Calculated properties

When Li₂Zn₃Sn₂S₈ (#81) is calculated with DFT-r2SCAN, the cell volume per atom is 21.7 Å^3/atom.